DFT results

Q: What does HSE06+D3(BJ) give for TaS3 (tantalum trisulphide) in Cmcm?
A: The formation energy is -1.01 eV/atom.

Q: What does PBEsol give for PtZrGe4 in P2/m?
A: The a-axis length is 5.011 Å, the unit-cell parameter b is 3.029 Å, the c is 7.141 Å, the crystal density is 8.838 g/cm³, the average nearest-neighbor distance is 2.597 Å and the lattice parameter β (conventional cell) is 90.09 deg.

Task: estimate the SCAN result for SnPd3 in Fm-3m.
Answer: density of electronic states g(E) within roughly 0.2 eV on either side of the Fermi level 0.397 states/eV per atom and ⟨v_F⟩ 8.862 10⁵ m/s

Q: What does GFN1-xTB (tight binding) give for Nb2PtSe6 in C2/m?
A: The density of electronic states g(E) within roughly 0.2 eV on either side of the Fermi level is 0.425 states/eV per atom.